Calculated properties

Crystal & Symmetry & Method & Magnetic moment per atom [μB/atom] \\
\hline
CoZn8 & P-62m & GGA-PBEsol & 0.00 \\